Compound; System; Method; Remark; Favored charge state with the Fermi energy at the 4H-SiC VBM [e]; Stable defect charge in the n-type limit (EF = E_CBM) of 4H-SiC [e]
an O vacancy with added 2 H near the interface of SiO2 on the polar faces of 4H-SiC; 0.9 Å into the amorphous SiO2 from interface 1, the Si face, (0001), of 4H-SiC against SiO2; HSE06; "one site in one model; shallow levels aren't counted; the passivant doesn't stay bonded at the defect"; 2; 0.00